When germanium at the carbon position (Ge_{C}) in CN₄Si₂ (space group Aea2) is calculated with r2SCAN (remark: this charge state isn't settled), the nearest-neighbor Ge-N distance (charge state -4) is 1.82 Å and the magnitude of the Ge displacement from its lattice site for defect charge -4 is 1.43 Å. When germanium at the aluminum position (Ge_{Al}) in ordered Sc₀.₁₂₅Al₀.₈₇₅N (space group Cm) (alloy with ordered site occupancy, 2a crystallographic site with 4 adjacent nitrogen atoms, 1.91 Å away on average) is calculated with r2SCAN (remark: this charge state isn't settled), the nearest-neighbor Ge-N distance (charge state 0) is 1.92 Å, the magnitude of the Ge displacement from its lattice site for defect charge 0 is 0.07 Å, the nearest-neighbor Ge-N distance (charge state -1) is 1.99 Å, the magnitude of the Ge displacement from its lattice site for defect charge -1 is 0.24 Å, the nearest-neighbor Ge-N distance (charge state -2) is 2.12 Å and the magnitude of the Ge displacement from its lattice site for defect charge -2 is 0.30 Å. When Ge on Ga's site in GaAl7N8 (space group Cm) (an ordered alloy) is calculated with DD-RSH-CAM (remark: this charge state isn't settled), the nearest-neighbor Ge-N distance (charge state +1) is 1.86 Å, the magnitude of the Ge displacement from its lattice site for defect charge +1 is 0.00 Å, the nearest-neighbor Ge-N distance (charge state -1) is 1.98 Å and the magnitude of the Ge displacement from its lattice site for defect charge -1 is 0.01 Å.